Simulation summary

indium gallium oxide (amorphous, 2 In per 1 Ga), O atom (bonded to 2 In and 1 Ga; 2.45 Å from the defect) at an O vacancy holding two H (charge +2; as one H on metal and a hydroxyl; the missing O was bonded to 4 In; nearest metals In at 2.1 Å, In at 2.2 Å, In at 2.5 Å, In at 2.6 Å and Ga at 3.6 Å) by LAK on r2SCAN geometries (remark: such values missed their lab check; a learned potential made the glass) => C_Q(¹⁷O) 3.87 MHz
indium zinc oxide (amorphous, 1 In per 2 Zn), O atom (bonded to 2 In and 2 Zn; 3.99 Å from the defect) at interstitial H (charge +1; as a hydroxyl; nearest metals Zn at 2.5 Å, Zn at 2.6 Å, Zn at 2.6 Å, Zn at 2.7 Å and Zn at 2.9 Å) by LAK on r2SCAN geometries (remark: such values missed their lab check; a learned potential made the glass) => C_Q(¹⁷O) -1.77 MHz
indium zinc oxide (amorphous, 1 In per 3 Zn), O atom (bonded to 1 In and 3 Zn; 2.90 Å from the defect) at an O vacancy holding one H (charge -1; as H on metal; the missing O was bonded to 1 In and 3 Zn; nearest metals In at 1.7 Å, Zn at 1.9 Å, Zn at 2.0 Å, Zn at 2.2 Å and Zn at 3.1 Å) by LAK on r2SCAN geometries (remark: such values missed their lab check; a learned potential made the glass; it may ionize in a larger cell; metals trap two of the electrons, and in HSE06 such forms are almost never as stable as charge +1; the sign means little, as η is near 1) => C_Q(¹⁷O) -1.16 MHz
indium gallium oxide (amorphous, 1 In per 1 Ga), O atom (bonded to 4 In; to 3 In without the defect; 3.73 Å from the defect) at interstitial H (charge -1; as a hydroxyl; nearest metals Ga at 2.4 Å, In at 2.5 Å, In at 2.6 Å, Ga at 2.6 Å and Ga at 2.8 Å) by LAK on r2SCAN geometries (remark: such values missed their lab check; a learned potential made the glass; it may ionize in a larger cell; metals trap two of the electrons, and in HSE06 such forms are almost never as stable as charge +1; includes a lasting rearrangement of the glass) => C_Q(¹⁷O) -3.14 MHz
indium zinc oxide (amorphous, 5 In per 1 Zn), O atom (bonded to 2 In and 1 Zn; to 3 In and 1 Zn without the defect; 2.45 Å from the defect) at interstitial H (charge +1; as a hydroxyl; nearest metals In at 2.7 Å, Zn at 2.7 Å, In at 2.8 Å, In at 2.9 Å and In at 3.2 Å) by r²SCAN (remark: such values missed their lab check; a learned potential made the glass; includes a lasting rearrangement of the glass) => C_Q(¹⁷O) 4.43 MHz, η (EFG) 0.53
amorphous phase of In-Ga-Zn-O with 5:1:6 cation stoichiometry, O atom (bonded to 2 In and 2 Zn; 3.49 Å from the defect) at interstitial H (charge +1; as a hydroxyl; nearest metals In at 2.6 Å, In at 2.6 Å, Zn at 2.7 Å, Zn at 2.7 Å and In at 3.0 Å) by r²SCAN (remark: such values missed their lab check; a learned potential made the glass) => C_Q(¹⁷O) -2.86 MHz, η (EFG) 0.45
Ga₂O₃ in the amorphous phase, O atom (neighbours Ga at 1.84 Å (which has 4 O), Ga at 1.86 Å (4 O), Ga at 1.98 Å (3 O); 2.16 Å from the defect) at an O vacancy (charge 0; the missing O was bonded to 3 Ga; nearest metals Ga at 1.4 Å, Ga at 1.6 Å, Ga at 2.3 Å, Ga at 3.1 Å and Ga at 3.6 Å) by r²SCAN (remark: such values missed their lab check; a learned potential made the glass) => C_Q(¹⁷O) 6.32 MHz, η (EFG) 0.26
gallium zinc oxide (amorphous, 5 Ga per 1 Zn), O atom (bonded to 3 Ga; 3.25 Å from the defect) at interstitial H (charge -1; as a hydroxyl; nearest metals Ga at 2.5 Å, Ga at 2.8 Å, Ga at 2.8 Å, Ga at 2.8 Å and Zn at 3.2 Å) by LAK on r2SCAN geometries (remark: such values missed their lab check; a learned potential made the glass; metals trap two of the electrons) => C_Q(¹⁷O) 5.74 MHz
gallium zinc oxide (amorphous, 2 Ga per 1 Zn), O atom (bonded to 2 Ga and 1 Zn; 3.47 Å from the defect) at an O vacancy (charge +2; the missing O was bonded to 2 Ga and 1 Zn; nearest metals Zn at 2.6 Å, Zn at 3.0 Å, Ga at 3.1 Å, Ga at 3.2 Å and Ga at 3.6 Å) by HSE06 on r2SCAN geometries (remark: such values missed their lab check; a learned potential made the glass) => C_Q(¹⁷O) 5.46 MHz
indium gallium oxide (amorphous, 1 In per 2 Ga), O atom (bonded to 3 Ga; 3.89 Å from the defect) at an O vacancy with one H 3.6 Å away (charge -1; as H on metal; the missing O was bonded to 1 In and 2 Ga; the metals nearest to the vacant site are In at 1.5 Å, Ga at 1.7 Å, In at 2.5 Å, Ga at 3.0 Å and Ga at 3.3 Å) by HSE06 on r2SCAN geometries (remark: such values missed their lab check; a learned potential made the glass; metals trap two of the electrons, and in HSE06 such forms are almost never as stable as charge +1) => C_Q(¹⁷O) 6.02 MHz
amorphous phase of In-Ga-Zn-O with 2:1:2 cation stoichiometry, O atom (bonded to 1 In, 1 Ga and 1 Zn; 3.68 Å from the defect) at interstitial H (charge +1; as a hydroxyl; nearest metals Zn at 2.5 Å, In at 2.7 Å, Zn at 2.7 Å, In at 2.8 Å and In at 3.5 Å) by LAK on r2SCAN geometries (remark: such values missed their lab check; a learned potential made the glass; includes a lasting rearrangement of the glass) => C_Q(¹⁷O) 4.20 MHz
amorphous phase of In-Ga-Zn-O with 1:2:1 cation stoichiometry, O atom (bonded to 2 Ga and 2 Zn at 1.89 to 2.04 Å), defect-free quenched configuration #5 by LAK on r2SCAN geometries (remark: such values missed their lab check; a learned potential made the glass) => C_Q(¹⁷O) -1.80 MHz
amorphous In-Ga oxide (In:Ga = 1:5), O atom (bonded to 1 In and 2 Ga; 3.22 Å from the defect) at an O vacancy holding one H (charge +1; as H on metal; the missing O was bonded to 1 In and 2 Ga; nearest metals Ga at 1.6 Å, Ga at 2.0 Å, In at 2.5 Å, Ga at 3.3 Å and Ga at 3.6 Å) by r²SCAN (remark: such values missed their lab check; a learned potential made the glass) => C_Q(¹⁷O) 5.04 MHz, η (EFG) 0.23
amorphous In-Zn oxide (In:Zn = 2:1), O atom (neighbours In at 2.06 Å (which has 5 O), In at 2.12 Å (5 O), In at 2.20 Å (6 O); 2.85 Å from the defect) at interstitial H (charge -1; as H on metal; nearest metals In at 2.0 Å, In at 2.1 Å, In at 2.8 Å, In at 3.0 Å and Zn at 3.0 Å) by HSE06 on r2SCAN geometries (remark: such values missed their lab check; a learned potential made the glass; usually not the lowest form at this charge; includes a lasting rearrangement of the glass) => C_Q(¹⁷O) 4.95 MHz, η (EFG) 0.26
amorphous In-Zn oxide (In:Zn = 1:5), O atom (bonded to 1 In and 3 Zn; 3.41 Å from the defect) at interstitial H (charge -1; as a hydroxyl; nearest metals Zn at 2.4 Å, Zn at 2.5 Å, Zn at 2.7 Å, Zn at 2.8 Å and Zn at 2.8 Å) by r²SCAN (remark: such values missed their lab check; a learned potential made the glass; it may ionize in a larger cell; metals trap two of the electrons, and in HSE06 such forms are almost never as stable as charge +1) => C_Q(¹⁷O) -1.99 MHz, η (EFG) 0.81
amorphous phase of In-Ga-Zn-O with 1:1:4 cation stoichiometry, O atom (bonded to 1 In, 2 Ga and 1 Zn; to 1 In and 2 Ga without the defect; 2.63 Å from the defect) at interstitial H (charge +1; as a hydroxyl; nearest metals Zn at 2.4 Å, Ga at 2.4 Å, Zn at 2.6 Å, In at 2.7 Å and Ga at 2.8 Å) by LAK on r2SCAN geometries (remark: such values missed their lab check; a learned potential made the glass; includes a lasting rearrangement of the glass) => C_Q(¹⁷O) 3.76 MHz
amorphous phase of In-Ga-Zn-O with 3:2:1 cation stoichiometry, O atom (bonded to 2 In and 2 Ga at 1.88 to 2.45 Å), defect-free quenched configuration #4 by LAK on r2SCAN geometries (remark: such values missed their lab check; a learned potential made the glass) => C_Q(¹⁷O) 2.48 MHz
amorphous In-Ga-Zn oxide (In:Ga:Zn = 1:4:1), O atom (bonded to 2 In, 1 Ga and 1 Zn; 3.31 Å from the defect) at an O vacancy (charge +2; the missing O was bonded to 2 Ga and 1 Zn; nearest metals Ga at 1.9 Å, Zn at 2.1 Å, Ga at 2.6 Å, Ga at 3.4 Å and Ga at 3.4 Å) by LAK on r2SCAN geometries (remark: such values missed their lab check; a learned potential made the glass; includes a lasting rearrangement of the glass) => C_Q(¹⁷O) 4.52 MHz
amorphous Ga-Zn oxide (Ga:Zn = 1:2), O atom (bonded to 2 Ga and 1 Zn at 1.84 to 1.91 Å), defect-free, quenched sample 5 by r2SCAN with semicore states (remark: such values missed their lab check; a learned potential made the glass) => C_Q(¹⁷O) 4.68 MHz
indium gallium oxide (amorphous, 3 In per 1 Ga), O atom (neighbours In at 2.03 Å (which has 4 O), In at 2.11 Å (5 O), In at 2.13 Å (6 O); 3.08 Å from the defect) at an O vacancy (charge +2; the missing O was bonded to 2 In and 1 Ga; nearest metals Ga at 2.0 Å, In at 2.5 Å, In at 3.0 Å, In at 3.2 Å and Ga at 3.4 Å) by r²SCAN (remark: such values missed their lab check; a learned potential made the glass; includes a lasting rearrangement of the glass; the sign means little, as η is near 1) => C_Q(¹⁷O) 3.37 MHz, η (EFG) 0.94
amorphous In-Ga-Zn oxide (In:Ga:Zn = 2:3:1), O atom (bonded to 2 In and 1 Ga; 3.02 Å from the defect) at an O vacancy holding two H (charge +2; as one H on metal and a hydroxyl; the missing O was bonded to 1 In, 2 Ga and 1 Zn; nearest metals Ga at 1.8 Å, Ga at 2.3 Å, In at 2.4 Å, Zn at 2.8 Å and Ga at 3.4 Å) by HSE06 on r2SCAN geometries (remark: such values missed their lab check; a learned potential made the glass; the sign means little, as η is near 1) => C_Q(¹⁷O) 2.22 MHz
amorphous In-Ga-Zn oxide (In:Ga:Zn = 1:3:6), O atom (bonded to 2 Ga and 1 Zn at 1.83 to 2.07 Å), defect-free, quenched sample 6 by r2SCAN with semicore states (remark: such values missed their lab check; a learned potential made the glass) => C_Q(¹⁷O) 5.83 MHz
amorphous phase of In-Ga-Zn-O with 3:1:1 cation stoichiometry, O atom (bonded to 2 In and 1 Zn; 3.31 Å from the defect) at an O vacancy (charge 0; the missing O was bonded to 2 In and 1 Ga; nearest metals In at 1.4 Å, Ga at 1.8 Å, In at 2.9 Å, In at 3.3 Å and Zn at 3.5 Å) by HSE06 on r2SCAN geometries (remark: such values missed their lab check; a learned potential made the glass; includes a lasting rearrangement of the glass) => C_Q(¹⁷O) 4.97 MHz
gallium zinc oxide (amorphous, 1 Ga per 5 Zn), O atom (neighbours Zn at 1.94 Å (which has 4 O), Zn at 1.95 Å (4 O), Zn at 1.97 Å (4 O), Zn at 2.09 Å (4 O); 2.63 Å from the defect) at interstitial H (charge -1; as H on metal; nearest metals Zn at 1.8 Å, Zn at 1.8 Å, Zn at 2.6 Å, Zn at 2.8 Å and Zn at 2.8 Å) by r²SCAN (remark: such values missed their lab check; a learned potential made the glass; usually not the lowest form at this charge) => C_Q(¹⁷O) 2.95 MHz, η (EFG) 0.55
amorphous In-Ga-Zn oxide (In:Ga:Zn = 2:1:3), O atom (bonded to 2 In and 1 Ga; 2.86 Å from the defect) at an O vacancy holding two H (charge 0; as two H on metals; the missing O was bonded to 3 In and 1 Zn; nearest metals In at 2.0 Å, In at 2.1 Å, Zn at 2.5 Å, In at 2.6 Å and Zn at 3.2 Å) by LAK on r2SCAN geometries (remark: such values missed their lab check; a learned potential made the glass) => C_Q(¹⁷O) 4.09 MHz
InGaZnO₄ in the amorphous phase, O atom (bonded to 2 In and 1 Ga; 2.86 Å from the defect) at an O vacancy with one H 4.1 Å away (charge -1; as H on metal; the missing O was bonded to 2 Ga and 1 Zn; the metals nearest to the vacant site are In at 2.0 Å, In at 2.1 Å, In at 2.4 Å, Ga at 2.8 Å and Ga at 3.5 Å) by LAK on r2SCAN geometries (remark: such values missed their lab check; a learned potential made the glass; it may ionize in a larger cell; metals trap two of the electrons, and in HSE06 such forms are almost never as stable as charge +1) => C_Q(¹⁷O) -4.40 MHz
gallium zinc oxide (amorphous, 1 Ga per 1 Zn), O atom (bonded to 1 Ga and 2 Zn; 3.93 Å from the defect) at an O vacancy (charge +2; the missing O was bonded to 4 Zn; nearest metals Zn at 2.3 Å, Zn at 2.5 Å, Zn at 2.7 Å, Zn at 2.7 Å and Ga at 3.3 Å) by LAK on r2SCAN geometries (remark: such values missed their lab check; a learned potential made the glass) => C_Q(¹⁷O) 4.67 MHz
amorphous phase of In-Ga-Zn-O with 1:1:2 cation stoichiometry, O atom (bonded to 1 In, 1 Ga and 1 Zn; 3.08 Å from the defect) at interstitial H (charge -1; as a hydroxyl; nearest metals Zn at 2.4 Å, Zn at 2.4 Å, Zn at 2.5 Å, Zn at 2.8 Å and In at 2.9 Å) by LAK on r2SCAN geometries (remark: such values missed their lab check; a learned potential made the glass; it may ionize in a larger cell; metals trap two of the electrons, and in HSE06 such forms are almost never as stable as charge +1; includes a lasting rearrangement of the glass) => C_Q(¹⁷O) 4.59 MHz
amorphous phase of In-Ga-Zn-O with 3:1:2 cation stoichiometry, O atom (bonded to 1 In, 1 Ga and 2 Zn; 2.97 Å from the defect) at interstitial H (charge +1; as a hydroxyl; nearest metals Zn at 2.3 Å, Zn at 2.5 Å, Zn at 2.8 Å, Ga at 3.1 Å and Zn at 3.1 Å) by r²SCAN (remark: such values missed their lab check; a learned potential made the glass; the sign means little, as η is near 1) => C_Q(¹⁷O) 3.06 MHz, η (EFG) 0.92
amorphous phase of In-Ga-Zn-O with 10:1:1 cation stoichiometry, O atom (bonded to 3 In and 1 Ga at 1.85 to 2.38 Å), defect-free quenched configuration #5 by LAK on r2SCAN geometries (remark: such values missed their lab check; a learned potential made the glass) => C_Q(¹⁷O) -3.55 MHz